Calculated properties

[Ti(OH)4(H2O)]− in water, trigonal bipyramidal, doublet by ωB97M-V/SMD//B3LYP-D4 with no outer waters → lowest Wiberg bond order from Ti to hydroxide 0.62, highest Wiberg bond order from Ti to hydroxide 0.68, Wiberg bond order from Ti to water 0.22